Computed values

| Compound | Symmetry | Functional | Remark | E_mix (ref. MgCd2Se3 and MgZn2Se3, both P3m1) [meV per atom] |
|---|---|---|---|---|
| Mg3Zn4Cd2Se9 | Cm, No. 8 | SCAN | doubtful: it includes the strain energy of another functional's geometry | -0.291 |